When a neutral gallium antisite on the arsenic site (GaAs) (site 2 of 3) in orthorhombic Ga8PAs7 (Fmm2) (32-atom cell, from the pure elements) is calculated with rSCAN (remark: doubtful: it includes the strain energy of another functional's geometry), the energy of formation is 2.14 eV.

We ran SevenNet-0 (machine-learned potential) on a neutral O vacancy in UOF4 (R3m) (36-atom cell, from the pure elements) and found that its energy of formation is 0.71 eV.

We ran r2SCAN+rVV10 on a neutral antimony vacancy defect (VSb) (site 5 of 6) in monoclinic InAl5Sb6 (indium aluminum antimonide) (Pm) (24-atom cell, from the pure elements) (remark: doubtful: it includes the strain energy of another functional's geometry) and found that its energy of formation is 3.79 eV.

We ran hybrid DFT (HSE06) on a neutral platinum vacancy defect (VPt) (next to 5 S and 1 Te) in a sheet of Pt3TeS5 (27-atom cell, from the pure elements) and found that its energy of formation is 2.86 eV.

When a neutral tin vacancy defect (VSn) (next to 2 S and 4 Se) in monoclinic HfSn3S6Se2 (Pm) (24-atom cell, from the pure elements) is calculated with r2SCAN+D3(BJ) (remark: doubtful), the energy of formation is 4.10 eV.

When a neutral boron vacancy defect (VB) in orthorhombic YNi5B2 (yttrium nickel boride) (Immm) (32-atom cell, from the pure elements) is calculated with DFT (r2SCAN), the energy of formation is 1.95 eV.

We ran PET-OMat-S+D3(BJ) (machine-learned potential) on a neutral In-on-Ga antisite in In3GaP4 (Pmm2) (32-atom cell, from the pure elements) and found that its energy of formation is 0.37 eV.

We ran DFT (r2SCAN) on a neutral nickel vacancy defect (VNi) (14-fold site) in tetragonal intermetallic RuPt2Ni2Al5 (P4mm) (40-atom cell, from the pure elements) and found that its energy of formation is 1.31 eV.

We ran DFT (PBEsol) on a neutral lanthanum vacancy defect (VLa) (10-fold site) in monoclinic intermetallic La2Sn5 (P2/m) (28-atom cell, La-rich) and found that its energy of formation is 3.50 eV.

We ran hybrid DFT (HSE06) on a neutral silver vacancy defect (VAg) in tetragonal intermetallic MgY3Ag4 (P4/mmm) (32-atom cell, from the pure elements) (remark: doubtful: it includes the strain energy of another functional's geometry) and found that its energy of formation is 1.17 eV.

We ran hybrid DFT (HSE06) on a neutral tellurium interstitial (Te(i)) in triclinic Ge6SSe4Te (P1) (24-atom cell, from the pure elements) (remark: doubtful: it includes the strain energy of another functional's geometry) and found that its energy of formation is 2.86 eV.

We ran rev-vdW-DF2 on a neutral aluminum antisite on the platinum site (AlPt) in rhombohedral intermetallic YPt2Al (R-3m) (32-atom cell, from the pure elements) (remark: doubtful: it includes the strain energy of another functional's geometry) and found that its energy of formation is 0.88 eV.

We ran DFT (r2SCAN) on a neutral Ge-on-Cu antisite (4-fold site) in La2Cu3Ga4Ge (P-4m2) (40-atom cell, from the pure elements) and found that its energy of formation is -0.08 eV.

We ran DFT (PBEsol) on a neutral yttrium vacancy defect (VY) (next to 7 Au, 1 Sn and 6 Y) in orthorhombic intermetallic Y6Au5Sn (Cmmm) (36-atom cell, from the pure elements) and found that its energy of formation is 1.57 eV.

When neutral oxygen at an interstitial site (O(i)) in tetragonal intermetallic Ag7Cu (I4/mmm) (32-atom cell, Ag-rich) is calculated with DFT (LDA) (remark: doubtful: it includes the strain energy of another functional's geometry), the energy of formation is -0.46 eV.

We ran DFT (PBEsol) on a neutral cadmium interstitial (Cd(i)) in orthorhombic Cd3Zn2S5 (cadmium zinc sulfide) (Imm2) (30-atom cell, from the pure elements) and found that its energy of formation is 3.08 eV.

When a neutral hafnium antisite on the copper site (HfCu) in tetragonal HfTiNi2Cu2Ga2 (P-4m2) (32-atom cell, from the pure elements) is calculated with r2SCAN+rVV10+SOC (remark: doubtful: it includes the strain energy of another functional's geometry), the energy of formation is 1.45 eV.

When a neutral Pt-on-Si antisite in PtGaSi (P4/nmm) (24-atom cell, from the pure elements) is calculated with DFT (r2SCAN), the energy of formation is 0.87 eV.

When a neutral indium vacancy defect (VIn) (next to 2 As and 2 N) in orthorhombic In2Al2NAs3 (Amm2) (32-atom cell, from the pure elements) is calculated with DFT (r2SCAN), the energy of formation is 2.31 eV.

We ran DFT (PBEsol) on a neutral Fe vacancy (site 4 of 4) in Fe15Ni (Pm-3m) (32-atom cell, Ni-rich) and found that its energy of formation is 2.31 eV.

We ran DFT (r2SCAN) on a neutral silicon antisite on the tin site (SiSn) (site 1 of 2) in triclinic Sn2Si5Ge7 (P1) (28-atom cell, from the pure elements) and found that its energy of formation is -0.12 eV.

When a neutral Ag vacancy in Ag3Te (Pm-3m) (32-atom cell, Ag-rich) is calculated with rev-vdW-DF2 (remark: doubtful: it includes the strain energy of another functional's geometry), the energy of formation is 0.01 eV.

When a neutral S-on-Se antisite (site 5 of 7) in In8Se7S (P3m1) (48-atom cell, from the pure elements) is calculated with r2SCAN+D3(BJ)-ATM (remark: doubtful: it includes the strain energy of another functional's geometry), the energy of formation is -0.17 eV.

We ran BEEF-vdW on a neutral P-on-Ga antisite (site 4 of 5) in Ga5Al2P7 (R3m) (42-atom cell, from the pure elements) (remark: doubtful: it includes the strain energy of another functional's geometry) and found that its energy of formation is 2.89 eV.

We ran DFT (r2SCAN) on a neutral oxygen vacancy defect (VO) (site 3 of 3) in trigonal Mg5ZnO6 (magnesium zinc oxide) (P-3m1) (48-atom cell, from the pure elements) and found that its energy of formation is 5.83 eV.

When a neutral tin antisite on the lead site (SnPb) (site 1 of 4) in monoclinic Pb4Cd3SnSe8 (lead cadmium tin selenide) (Pm) (32-atom cell, from the pure elements) is calculated with vdW-DF-cx (remark: doubtful: it includes the strain energy of another functional's geometry), the energy of formation is 0.27 eV.

We ran SevenNet-0 (machine-learned potential) on a neutral Se vacancy (next to 3 K, 1 Sr and 2 Th) in K2SrThSe4 (P2/m) (32-atom cell, from the pure elements) and found that its energy of formation is 2.89 eV.

We ran DFT (PBEsol) on a neutral rubidium vacancy defect (VRb) in monoclinic RbK3Au2Sb2 (rubidium potassium gold antimonide) (Pm) (32-atom cell, from the pure elements) and found that its energy of formation is 1.47 eV.

We ran MS-PBEl on a neutral gallium vacancy defect (VGa) (site 2 of 2) in monoclinic InGaP2 (indium gallium phosphide) (Cm) (32-atom cell, from the pure elements) (remark: doubtful: it includes the strain energy of another functional's geometry) and found that its energy of formation is 4.54 eV.

We ran MS0 on a neutral Ti-on-Ge antisite in Ti2VGe2 (P4/mbm) (30-atom cell, from the pure elements) (remark: doubtful: it includes the strain energy of another functional's geometry) and found that its energy of formation is 3.10 eV.

When a neutral hafnium vacancy defect (VHf) in trigonal HfIr3B4 (hafnium iridium boride) (P-3) (48-atom cell, from the pure elements) is calculated with rev-vdW-DF2 (remark: doubtful: it includes the strain energy of another functional's geometry), the energy of formation is 2.96 eV.

When a neutral antimony vacancy defect (VSb) in tetragonal InSbTe2 (P4/mmm) (32-atom cell, from the pure elements) is calculated with DFT (PBEsol) (remark: doubtful), the energy of formation is 0.00 eV.